NbTaGa2O8 (P2) | B3PW91 (remark: doubtful: it includes the strain energy of another functional's geometry) | ΔH_mix relative to GaTaO4 (P2/c) and GaNbO4 (P2/c) -0.146 meV/atom